## AuVS2 [P63/mmc]
r²SCAN results
D_calc: 7.55 g cm⁻³
decomposition energy ΔEd (compound minus competing phases): -20 meV atom⁻¹
cohesive energy per atom: 4.34 eV atom⁻¹

## MgGa2Te4 [P-42m]
r²SCAN+rVV10 results
D_calc: 5.03 g cm⁻³
decomposition energy ΔEd (compound minus competing phases): 20 meV atom⁻¹
cohesive energy per atom: 3.11 eV atom⁻¹

## Hf2S [P63/mmc]
r²SCAN results
D_calc: 11.11 g cm⁻³
decomposition energy ΔEd (compound minus competing phases): -44 meV atom⁻¹
cohesive energy per atom: 6.40 eV atom⁻¹
density of states at the Fermi energy: 0.37 per eV per atom
observed: density = 11 g/cm³ (x-ray)

## MgGe2B12 [C2/m]
r²SCAN+rVV10 results
D_calc: 3.45 g cm⁻³
decomposition energy ΔEd (compound minus competing phases): 2 meV atom⁻¹
cohesive energy per atom: 5.80 eV atom⁻¹

## LiNbIr8 [Cm]
r²SCAN results
D_calc: 19.07 g cm⁻³
decomposition energy ΔEd (compound minus competing phases): 67 meV atom⁻¹
cohesive energy per atom: 6.79 eV atom⁻¹
density of states at the Fermi energy: 0.71 per eV per atom

## LiDy2Rh [Fm-3m]
GGA-PBEsol results
D_calc: 8.91 g cm⁻³
density of states at the Fermi energy: 0.47 per eV per atom

## Ca3Mg2Al4Si4P2 [C2/m]
r²SCAN results
D_calc: 2.34 g cm⁻³
decomposition energy ΔEd (compound minus competing phases): 41 meV atom⁻¹
cohesive energy per atom: 3.88 eV atom⁻¹

## CrB-type scandium monosilicide
r²SCAN results
D_calc: 3.36 g cm⁻³
decomposition energy ΔEd (compound minus competing phases): -78 meV atom⁻¹
cohesive energy per atom: 5.21 eV atom⁻¹
density of states at the Fermi energy: 0.49 per eV per atom
observed: density = 3.363 g/cm³ (X-ray)